{"formula": "orthorhombic Ag6Au2Bi", "sg": "Immm, No. 71", "case": "+1.5% shear strain between [100] and [001]", "xc": "DFT (PBEsol)", "energy relative to the unstrained structure [meV per atom]": 0.591, "shear stress σ_s [GPa]": 0.686}